Calculated properties

* FeRhNi2 intermetallic in Pmm2: MACE-MPA-0 (machine-learned potential) enthalpy of formation -0.06 eV atom⁻¹
* strontium lead titanium oxide SrPbTi2O6 in Amm2: PBEsol longest Pb–neighbour distance in the first coordination sphere 2.510 Å
* Zn2PI in R3m: PET-MAD-S 1.6+D3(BJ) (machine-learned potential) average volume per atom 25.0 Å^3/atom
* Pb2SSe in C2/m: PET-OMat-S (machine-learned potential) (remark: without LO-TO splitting) maximum zone-center phonon frequency (no LO-TO splitting) 193 cm-1
* strontium hafnium zirconium oxide Sr2HfZrO6 in I4/m: r²SCAN average volume per atom 13.8 Å^3/atom
* tantalum vanadium nitride TaVN2 in P-6: WC (remark: doubtful: it includes the strain energy of another functional's geometry) enthalpy of formation -1.16 eV atom⁻¹
* BaSrTi2O6 (BST 50/50) in Fm-3m, +1% isotropic strain within the (001) plane: PBEsol elastic strain energy 2.505 meV/atom, half-trace of the in-plane stress tensor (compression negative) 3.515 GPa
* CGeSi4 in Imm2: PET-MAD-S 1.6 (machine-learned potential) minimum optical phonon frequency ω_min at the Γ point (imaginary modes negative) 124.8 cm-1
* RuNiCuAl3 intermetallic in Amm2: PBEsol enthalpy of formation -0.55 eV atom⁻¹
* lead tin selenide Pb4SnSe5 in I4/mmm: PBEsol a-axis lattice constant 4.292 Å, unit-cell parameter c 30.39 Å, mass density 7.963 g/cm^3, average nearest-neighbour interatomic distance 3.018 Å, min. Sn–1NN distance 2.983 Å, longest Sn–neighbour distance in the first coordination sphere 3.035 Å
* sodium tantalum bismuth oxide Na2TaBiO6 in P4/mmm, uniaxial [100] strain of +1%: MACE-MPA-0 (machine-learned potential) average volume per atom 13.8 Å^3/atom
* ScGe2SbTe5 in P3m1, +2% isotropic strain within the (0001) plane: HSE06 (remark: doubtful: the step to a band edge, which was taken from another method's bands, may not hold here) calculated smallest direct gap 0.611 eV
* scandium cadmium indium carbide ScCdInC2 in P-4m2: optB88-vdW calculated E_g 0.00 eV
* NaHSO4 in P21/c: r²SCAN average volume per atom 11.6 Å^3/atom
* GdH3O3 in P6_3/m: r²SCAN calculated E_g 4.15 eV
* yttrium indium gallium nitride YInGa2N4 in R3m: PET-MAD-S 1.6 (machine-learned potential) average volume per atom 11.4 Å^3/atom
* magnesium manganese sulfide MgMn2S4 in Fd-3m, under uniaxial strain of -4.5% in the [110] direction, other dimensions fixed: PET-OMat-S (machine-learned potential) elastic strain energy 10.98 meV/atom, axial stress under uniaxial loading (tensile positive) -3.458 GPa
* CsTlCl3 (cesium thallium trichloride) in Fm-3m, -3% isotropic strain within the (001) plane: r²SCAN hole effective mass (harmonic mean over directions) 0.527 mₑ, elastic strain energy 11.22 meV/atom, half-trace of the in-plane stress tensor (compression negative) -1.723 GPa
* Al3AsSb2 in P3m1, uniaxial [11-20] strain of -3%: PBE average volume per atom 27.5 Å^3/atom
* Sn3GeSi2N8 in Pm, +2% isotropic strain within the (100) plane: LDA calculated smallest direct gap 1.062 eV
* Sn2GeSiO8 in Pm: revTPSS calculated smallest direct gap 1.689 eV
* ilmenite CdSnO3 in R-3, -1.5% biaxial strain in the (0001) plane: PBEsol+D3 (remark: doubtful) hole effective mass (harmonic mean over directions) 2.184 mₑ
* MgSe (magnesium selenide) in P6_3mc: r²SCAN+D4 (remark: without LO-TO splitting) maximum zone-center phonon frequency (no LO-TO splitting) 341 cm-1
* tin magnesium sulfide SnMgS2 in P4mm: rev-vdW-DF2 (remark: without LO-TO splitting) maximum zone-center phonon frequency (no LO-TO splitting) 366 cm-1